First-principles data

| compound | symmetry | case | theory | density of states within about 0.2 eV of the Fermi level [states/eV per atom] |
|---|---|---|---|---|
| Pd₈ZnIn₂ | C2/m, #12 | (110) facet, 3.9 Å slab | r²SCAN | 0.498 |
| Y₅PtZn₄ | P4/mmm, #123 | (110) facet, 5.0 Å slab | r²SCAN | 1.202 |